Simulation summary

r2SCAN run on CaIn₂ (P6₃/mmc, hexagonal) finished: crystallographic density D_x = 5.52 g/cm³, energy above the lowest-energy combination of other phases = -119 meV atom⁻¹, cohesion energy = 2.89 eV/atom, DOS at E_F = 0.12 per eV per atom
r2SCAN+U run on MgMnSiO4 (Pnma), neutral O vacancy finished: net moment change per monovacancy (ΔM_vac) = 0.00 μ_B
r2SCAN+rVV10 run on Os₂Si₃ (P4̄c2, tetragonal) finished: enthalpy of formation = -0.41 eV/atom; vs experimental value: Os2Si3 (Pbcn): formation enthalpy -49.5 kcal/mol (298 K)
HSE06 run on Cd₃V₂O₈ (Cmce, orthorhombic) finished: calculated bandgap energy = 4.27 eV
r2SCAN run on TiTa2C3 (Immm) finished: enthalpy of formation = -0.85 eV/atom
r2SCAN run on Ag₂CrO₂ (P3̄m1, trigonal) finished: crystallographic density D_x = 7.64 g/cm³, energy above the lowest-energy combination of other phases = 8 meV atom⁻¹, cohesion energy = 4.31 eV/atom, DOS at E_F = 0.34 per eV per atom
HSE06 run on Y₁₆NiW₇O₄₈ (P1, triclinic) finished: calculated bandgap energy = 1.92 eV
r2SCAN run on Tl₂ZnSnS₄ (I4̄2m, tetragonal) finished: calculated bandgap energy = 1.11 eV
the study of adsorption in BEEF-vdW (on RPBE's structures) run on Ti3Mn2Rh (P4/mmm), (001) surface finished: Bayesian error estimate σ for the adsorption energy of oxygen (BEEF-vdW) = 0.26 eV
DD-RSH-CAM, as a correction to r2SCAN run on K₄P₂O₇ (P6₃/mmc, hexagonal), (101̄0) face (remark: the crystal distorts in a learned potential) finished: DD-RSH-CAM electron affinity = -1.27 eV, ionisation potential of the most stable crystal face calculated with DD-RSH-CAM = 7.28 eV
r2SCAN+rVV10 run on AgSb (Pmma, orthorhombic) finished: crystallographic density D_x = 8.50 g/cm³, energy above the lowest-energy combination of other phases = 105 meV atom⁻¹, cohesion energy = 2.86 eV/atom, DOS at E_F = 0.38 per eV per atom
r2SCAN run on Zr₄GaC₂ (P6₃/mmc, hexagonal) finished: shear elastic modulus = 81 GPa, Young's modulus (Y) = 203 GPa
r2SCAN+rVV10 run on CaZnGa₂Ge (I4̄m2, tetragonal) finished: magnetization M = 0.00 Bohr magnetons per atom
r2SCAN+U run on ZnNiGeO₄ (P4₁22, tetragonal), (001) face finished: surface energy per unit area = 1.28 J m⁻²
r2SCAN run on NaYSi₄ (I4̄m2, tetragonal) finished: bulk modulus = 74 GPa
r2SCAN run on Sr₂BeN₂ (I4/mmm, tetragonal) finished: enthalpy of formation = -0.98 eV/atom